{"formula": "CsKSeF6", "sg": "P312", "case": "neutral K interstitial, 27-atom cell", "xc": "MS-PBEl", "net spin magnetisation per cell [μ_B]": 1, "max. atomic spin moment m_s [μ_B]": 0.182}
{"formula": "Ta4Ru", "sg": "#87", "case": "(110) surface, thickness t = 10.2 Å", "xc": "r2SCAN+D3(BJ)-ATM", "E_vac − E_F [eV]": 4.07}
{"formula": "Hf2ZrS4Te2", "sg": "#156", "xc": "DFT (r2SCAN)", "average DOS within approximately ±0.4 eV of the Fermi level [states/eV per atom]": 0.202}
{"formula": "NbMo2Se6", "sg": "Cm", "case": "sheet, 1 layer", "xc": "r2SCAN+D3(BJ)-ATM", "average DOS within approximately ±0.2 eV of the Fermi level [states/eV per atom]": 0.469}
{"formula": "monoclinic wolframite-type CuWO4", "sg": "P2/c", "case": "(001) surface, 5.0 Å film", "xc": "DFT (r2SCAN)", "remark": "not the ground state", "surface energy [J/m2]": 0.77}
{"formula": "LaNiBi", "sg": "F-43m", "case": "(110) surface, 4.7 Å film", "xc": "BLYP", "electron affinity χ [eV]": 2.58}
{"formula": "SrCo2PAs", "sg": "#107", "case": "(100) surface, thickness t = 5.7 Å", "xc": "PBEsol+DMFT", "max. long-lived d moment (PM state) [μ_B]": 0.466, "maximum equal-time d-shell moment [μ_B]": 1.426, "quasiparticle mass enhancement 1/Z": 1.539}
{"formula": "Ca3HfZr2N6", "sg": "#12", "case": "(100) surface, thickness t = 21.1 Å", "xc": "DFT (r2SCAN)", "electron affinity χ [eV]": 2.56}
{"formula": "TiRhCu4", "sg": "#216", "xc": "DFT (r2SCAN)", "mean atomic volume [Å^3/atom]": 12.5}
{"formula": "Mg3CdSe4", "sg": "#215", "case": "neutral Cd vacancy defect, 32-atom cell, chemical potentials of the pure elements", "xc": "DFT (PBEsol)", "formation enthalpy [eV]": 4.03}
{"formula": "AuSnAs", "sg": "#156", "case": "Al-for-Sn substitution, on 1 of 9 sublattice sites", "xc": "MACE-MPA-0 (machine-learned potential)", "substitutional energy [eV]": 0.03}
{"formula": "YNi2Al2", "sg": "#139", "case": "(100) surface, thickness t = 3.9 Å", "xc": "hybrid DFT (HSE06)", "E_vac − E_F [eV]": 4.01}
{"formula": "In6PAs2Sb3", "sg": "#156", "case": "S-for-P substitution, on 1 of 4 sublattice sites", "xc": "hybrid DFT (HSE06)", "calculated highest occupied to lowest unoccupied eigenvalue gap [eV]": 0.000}
{"formula": "Na2SiTeO6", "sg": "#146", "case": "neutral Te vacancy defect, 40-atom simulation cell", "xc": "r2SCAN+D3(BJ)", "net spin magnetisation per cell [μ_B]": 6, "max. atomic spin moment m_s [μ_B]": 0.740}
{"formula": "La6GaSb2", "sg": "#189", "xc": "SevenNet-l3i5 (machine-learned potential)", "compression modulus [GPa]": 57}
{"formula": "Mg2ZnWO6", "sg": "#146", "case": "Ga-for-Mg substitution (site 2 of 2), on 1 of 8 sublattice sites", "xc": "DFT (PBEsol)", "remark": "doubtful: the cell isn't fully relaxed", "net spin magnetisation per cell [μ_B]": 0.098, "max. atomic spin moment m_s [μ_B]": 0.014}
{"formula": "CrNi7", "sg": "#123", "xc": "DFT (PBEsol)", "cell parameter a [angstrom]": 4.912, "c-axis lattice parameter [angstrom]": 3.448}
{"formula": "In5AlP6", "sg": "C2", "case": "Sn substituting for P (site 3 of 3), 1 in 18", "xc": "r2SCAN+SOC", "remark": "doubtful: it includes the strain energy of another functional's geometry", "substitutional energy [eV]": 2.23}
{"formula": "MgScAu", "sg": "#189", "xc": "DFT (PBEsol)", "average DOS within approximately ±0.4 eV of the Fermi level [states/eV per atom]": 0.811}
{"formula": "Ca2Zn4GeSi3", "sg": "#115", "case": "neutral Zn vacancy defect (site 1 of 3), 30-atom cell, chemical potentials of the pure elements", "xc": "hybrid DFT (HSE06)", "remark": "doubtful: it includes the strain energy of another functional's geometry", "formation enthalpy [eV]": 1.30}
{"formula": "BaPdCuSi", "sg": "#160", "xc": "PET-OMat-S (machine-learned potential)", "mean atomic volume [Å^3/atom]": 22.7}
{"formula": "Cs4RhO4", "sg": "I4/m", "case": "(100) surface, 4.3 Å film", "xc": "DFT (PBEsol)", "remark": "not the ground state", "VBM depth below vacuum [eV]": 1.79}
{"formula": "Fe3Pd4Ni", "sg": "#139", "xc": "SevenNet-l3i5 (machine-learned potential)", "mean atomic volume [Å^3/atom]": 13.7}
{"formula": "W2Sn2Te3S5", "sg": "P1", "xc": "HSEsol", "remark": "doubtful: the cells may differ in a second way, such as a distortion that only some of them made, so their differences needn't come from the stated change", "average DOS within approximately ±0.4 eV of the Fermi level [states/eV per atom]": 0.323}